Simulation summary

When one HF molecule in amorphous phase of SiO2 (static, min.-energy site, 1 cell, d(center–nearest atom) = 2.49 Å in pristine glass, min. contact d(H···O) = 1.60 Å) is calculated with r2SCAN+rVV10 (remark: a learned potential made the glass), the highest harmonic frequency from the guest-only partial Hessian is 3420 cm-1, the 2nd highest harmonic frequency of the guest (host atoms fixed) is 820 cm-1, the ω_harm of the guest (3rd highest mode, fixed host) is 680 cm-1, the 4th largest harmonic wavenumber of the guest species with the host immobilized is 240 cm-1, the 5th largest harmonic wavenumber of the guest species with the host immobilized is 160 cm-1 and the 6th largest harmonic wavenumber of the guest species with the host immobilized is 80 cm-1.
We ran r2SCAN+rVV10 on one HF molecule in Si40C44H60 model of a-SiC:H at 42 at% H (at rest in the deepest energy well of a single cell, centered 2.23 Å from the closest atom of the undisturbed matrix, with a closest H–H contact of 1.45 Å) (remark: the glass is a bond-switching model) and found that its highest harmonic frequency from the guest-only partial Hessian is 3470 cm-1, its 2nd highest harmonic frequency of the guest (host atoms fixed) is 620 cm-1, its ω_harm of the guest (3rd highest mode, fixed host) is 570 cm-1, its 4th largest harmonic wavenumber of the guest species with the host immobilized is 170 cm-1, its 5th largest harmonic wavenumber of the guest species with the host immobilized is 90 cm-1 and its 6th largest harmonic wavenumber of the guest species with the host immobilized is 70 cm-1.
When one NH3 molecule in OSG (SiCOH) with one methyl group per three Si atoms (modeled as Si30C10O55H30) (static, min.-energy site, 1 cell, d(center–nearest atom) = 2.63 Å in pristine glass, min. contact d(H···O) = 2.51 Å) is calculated with r2SCAN+rVV10 (remark: the glass is a bond-switching model), the 7th largest harmonic wavenumber of the guest species with the host immobilized is 280 cm-1, the 8th largest harmonic wavenumber of the guest species with the host immobilized is 240 cm-1, the 9th largest harmonic wavenumber of the guest species with the host immobilized is 130 cm-1, the 10th largest harmonic wavenumber of the guest species with the host immobilized is 120 cm-1 and the 11th largest harmonic wavenumber of the guest species with the host immobilized is 80 cm-1.
We ran r2SCAN+rVV10 on one triplet O2 molecule in amorphous SiBCN with 8% H (modelled as Si28B24N54C8H10) (at one cell's bottleneck, centred 0.59 Å from the nearest atom of the undisturbed glass, closest contact O to Si 1.92 Å, at the transition state) (remark: the glass is a bond-switching model; bonds of the glass change; the search can miss sites where the gas takes an electron or reacts; for the intact gas, which may also react with the glass; the gas reacts beyond the saddle; counted from a lower form of the glass; the gas is partly an ion, which semilocal DFT favours; some of the gas's spin passes to the glass; another electronic state may be lower) and found that its highest harmonic frequency from the guest-only partial Hessian is 950 cm-1, its 2nd highest harmonic frequency of the guest (host atoms fixed) is 440 cm-1, its ω_harm of the guest (3rd highest mode, fixed host) is 380 cm-1, its 4th largest harmonic wavenumber of the guest species with the host immobilized is 350 cm-1 and its 5th largest harmonic wavenumber of the guest species with the host immobilized is 310 cm-1.
We ran r2SCAN+rVV10 on one Kr atom in a-BN (sp²) (transition state at the bottleneck of one cell, ring of 7 B and 7 N atoms, centered 1.55 Å from the nearest atom of the unperturbed glass, shortest Kr–B distance 2.43 Å) (remark: the glass is a bond-switching model; bonds of the glass change) and found that its highest harmonic frequency from the guest-only partial Hessian is 260 cm-1 and its 2nd highest harmonic frequency of the guest (host atoms fixed) is 170 cm-1.
We ran r2SCAN+rVV10 on one HF molecule in organosilicate glass (SiCOH) with CH2 as a quarter of its bridges (modelled as Si32C16O48H32) (at one cell's lowest site, centred 2.44 Å from the nearest atom of the undisturbed glass, closest contact H to O 1.61 Å, at rest) (remark: the glass is a bond-switching model) and found that its highest harmonic frequency from the guest-only partial Hessian is 3290 cm-1, its 2nd highest harmonic frequency of the guest (host atoms fixed) is 880 cm-1, its ω_harm of the guest (3rd highest mode, fixed host) is 770 cm-1, its 4th largest harmonic wavenumber of the guest species with the host immobilized is 210 cm-1, its 5th largest harmonic wavenumber of the guest species with the host immobilized is 100 cm-1 and its 6th largest harmonic wavenumber of the guest species with the host immobilized is 60 cm-1.
When one CH4 molecule in amorphous Si42C10O64 cell representing H-free SiOC with 9 at.% C (static, min.-energy site, 1 cell, d(center–nearest atom) = 3.44 Å in pristine glass, min. contact d(H···O) = 2.61 Å) is calculated with r2SCAN+rVV10 (remark: the glass is a bond-switching model), the highest harmonic frequency from the guest-only partial Hessian is 3130 cm-1, the 2nd highest harmonic frequency of the guest (host atoms fixed) is 3130 cm-1, the ω_harm of the guest (3rd highest mode, fixed host) is 3120 cm-1, the 4th largest harmonic wavenumber of the guest species with the host immobilized is 3010 cm-1, the 5th largest harmonic wavenumber of the guest species with the host immobilized is 1540 cm-1 and the 6th largest harmonic wavenumber of the guest species with the host immobilized is 1540 cm-1.
We ran r2SCAN+rVV10 on one Ar atom in P-doped silica glass (PSG, atomic P/Si = 1/8, Si32P4O74 supercell) (static, min.-energy site, 1 cell, d(center–nearest atom) = 3.13 Å in pristine glass, min. contact d(Ar···O) = 3.17 Å) (remark: the glass is a bond-switching model) and found that its highest harmonic frequency from the guest-only partial Hessian is 80 cm-1, its 2nd highest harmonic frequency of the guest (host atoms fixed) is 70 cm-1 and its ω_harm of the guest (3rd highest mode, fixed host) is 30 cm-1.